DFT results

## β-phase Si<sub>3</sub>N<sub>4</sub> (0001) surface with areal densities of 6.0 NH<sub>2</sub>/nm² and 6.0 NH/nm², band of the scissor of NH2 bonded to Hf and Si (3 modes per cell) at the reacting site before the step N-HfCl3* + N2H4 → N-HfCl2(NHNH2)* + HCl (earlier: HfCl4 binds at N-H and loses Cl as HCl), slab model with a cell area of 1.5 nm²
r2SCAN+rVV10 results
remark: such values missed their lab check in r2SCAN+rVV10
harmonic wavenumber of the band's lowest mode: 1549 cm-1
harmonic wavenumber of the band's highest mode: 1570 cm-1

## Ge [Fd-3m], ordered alloy with Ga substituting for 1 of 16 Ge atoms, F-43m Ge<sub>15</sub>Ga cell, zero net charge, (111)[11-2] shear deformation with all other strains free to relax
HSE06 on r2SCAN geometries results
remark: not checked against measurements; a rough estimate, from a coarse k-mesh; earlier instabilities weren't tested
ideal shear strength (estimated at r2SCAN's peak strain): 6.16 GPa

## monoclinic ZrO<sub>2</sub>, Tc substitutional on Zr (Tc<sub>Zr</sub>), charge +2, spin 1/2, about C1 symmetry, nucleus: O with 1 Tc at 1.86 Å and 2 Zr at 2.26 to 2.29 Å, 1.86 Å from the atom with the most spin
HSE06 hybrid DFT results
net p spin on the atom (in its PAW sphere): 0.040 electrons

## bond-breaking step that turns adsorbed AlF<sub>3</sub> into adsorbed AlF<sub>2</sub> plus fluorine adatom on Al/Ru-terminated RuAl(110)
r2SCAN+rVV10//rev-vdW-DF2 results
remark: this method puts whole depositions too far uphill; the slab's lower magnetic state isn't used
reaction energy (each species adsorbed separately): 0.55 eV

## Si, Au–Ga defect pair (Au<sub>Si</sub>–Ga<sub>Si</sub>), charge +1, spin 1/2, about Cs symmetry, nucleus: Si with 3 Si at 2.34 to 2.36 Å and 1 Au at 2.42 Å, with the most spin
r2SCAN on HSE06 geometries results
remark: the isotropic part lacks core polarization
isotropic ²⁹Si hyperfine coupling a: -69.4 MHz
axial ²⁹Si hyperfine coupling b (A∥ = a + 2b): -26.4 MHz

## (010)-oriented monoclinic HfO<sub>2</sub> between (110)-oriented molybdenum electrodes with an additional 5.6 oxygen atoms per square nanometre, O atom (bonded to 1 Ti at 1.92 Å, 1 Mo at 2.01 Å and 1 Hf at 2.05 Å; bonded to the added Ti; 1.9 Å into the monoclinic HfO2(010) from the electrode's outer plane) at Ti on Hf's site (3.2 Å into the monoclinic HfO2(010) from the electrode's outer plane) in a stack
LAK ΔSCF on r2SCAN geometries results
remark: atoms' shifts narrowly missed their lab check; one small model of the interface; the shift's zero is unsure by a few tenths of an eV
core-level O 1s binding-energy shift (relative to the mean line 3 to 5.5 Å from the metal in the monoclinic HfO2(010) without the defect): -1.08 eV

## 0.25 ML O(hcp)/Ru(0001)-(2×2), N atom (in C8H20N2Si; bonded to H, C and Si, and to Ru of the surface) of reacted SiH2(NHtBu)2 (split into C8H20N2Si (on O and Ru) and 2 × H (on Ru)), adsorbate coverage of 0.57 per nm²
PBEsol ΔSCF on r2SCAN+rVV10 geometries results
remark: not checked against measurements; other products may be lower
core-level N 1s binding-energy shift (relative to N bonded to H, C and Si in gaseous SiH2(NHtBu)2, after adding the adsorbate-free surface's work function): 0.05 eV

## cubic Y2O3 [Ia-3], Bi on Y's site, on the Y site with 6 O neighbours at a mean 2.28 Å, net spin 1 μB at charge -3 and 0 μB at charge -4
HISS results
remark: one charge is never the lowest (negative U); it has rearranged away from the named sites; the same atoms are lower as another defect; the host also self-traps holes; such values missed their lab check
emission width at 0 K (hole capture at charge -4): 0.46 eV

## hydrated F⁻ and NH<sub>4</sub>⁺ cleaving the Ge-Ge bond of Ge(OH)<sub>3</sub>-GeH<sub>3</sub>, a cluster model of Ge, microsolvated by 3 additional H2O, c(preassociated etchant) = 1 mol/L, associative path
ωB97M-V/C-PCM//B3LYP-D4 results
remark: this method missed its lab check; ωB97M-V's barriers for Ge and SiGe are far above those from measured etch rates
Gibbs energy barrier at 25 °C (largest rise from the reactants or any minimum reached first): 122.1 kJ/mol
log10 of the Eyring rate per bond in s⁻¹ (25 °C, 1 mol/L of preassociated etchant): -8.6

## amorphous Ga-Zn oxide (Ga:Zn = 2:1), O atom (neighbours Ga at 1.82 Å (which has 4 O), Ga at 1.91 Å (4 O), Ga at 1.92 Å (4 O); 1.72 Å from the defect) at an O vacancy (charge +2; the missing O was bonded to 2 Ga and 1 Zn; nearest metals Ga at 1.8 Å, Zn at 2.3 Å, Ga at 2.4 Å, Ga at 3.1 Å and Ga at 3.1 Å), 1 eV broadening, energy scale calibrated to ZnO's measured peak
r2SCAN with a full core hole results
remark: such values missed their lab check; a learned potential made the glass
onset of the O K-edge absorption (where the cross-section reaches 0.25 Mb): 532.92 eV
centroid of the O K-edge absorption (over 528 to 548 eV): 538.80 eV
peak energy of the O K-edge absorption (the only peak): 534.2 eV

## m-HfO<sub>2</sub>, W–H defect pair (W<sub>Hf</sub>–H<sub>i</sub>), μ<sub>tot</sub>(q = +2) = 1 μB, μ<sub>tot</sub>(q = +1) = 2 μB, q = +1 in a metastable atomic configuration
HSE06 hybrid DFT results
remark: the pair isn't bound at some charges; the host also self-traps holes; from an extrapolated curve; such barriers missed their lab check, and real ones can be far lower
classical capture barrier from the configuration-coordinate curves (hole capture at charge +1): 1.44 eV

## bare α-Al2O3(0001), I atom (bonded to Ti) of intact adsorbed TiI4, coverage 0.73 per nm²
r2SCAN ΔSCF on r2SCAN+rVV10 geometries results
remark: not checked against measurements; partly dissociated, with a bond stretched by over 18%; at best metastable, as a reacted form is lower
initial-state part of the I 3d5/2 shift (relative to I bonded to Ti in gaseous titanium tetraiodide): -1.00 eV